Computed values

Crystal & System & Theory & Remark & E_bind for Fermi energy at mid-gap (energy released on pairing) [eV] \\
\hline
zircon (ZrSiO4) & P–vacancy defect pair (P_Si–V_Si) & hybrid DFT (HSE06) & P_Si–v_Si can rearrange into a lower defect; v_Si can rearrange into a lower defect & 1.07 \\